At the r²SCAN level, Ca2MgMoO6 (P21/c) (at 300 K) shows a cubic anharmonicity of the forces at classical thermal amplitudes as a percentage of the harmonic term of 15, a four-phonon percentage of the total scattering rate of heat-carrying phonons of 9 and a 100 × κ_C/(κ_P + κ_C) of 12.
At the r2SCAN and HSE06 level, SrCuP2O7 (P21/c) shows a largest ω_LO among the polar modes of 1213 1/cm.
At the HSE06 level, GaSe (C2/m) shows an ε_inf of 6.72, an index of refraction of 2.59, a birefringence Δn of 0.338, a reflectance R (hν < E_g) of 0.197 and an electronic part of the polarisability (α_el) of 7.73 Å³ per formula unit. Measurements on GaSe (phase not stated) find an electronic permittivity of 6.55, a refractive index of 3 (at 514 nm, coarsely rounded value) and a size of the birefringence of 0.376 (at 10600 nm).
According to PBEsol, W2Co21B6 (Fm-3m) has a plasma frequency of the majority-spin carriers of 2.2 eV, a majority-spin density of states at the Fermi level of 0.34 per eV per atom, an e–ph coupling parameter λ_maj of majority-spin electrons of 0.27, a λ_tr (majority spin) of 0.26, a ħω_p (minority spin) of 1.1 eV and a density of states at the Fermi energy in the minority spin channel of 0.63 per eV per atom.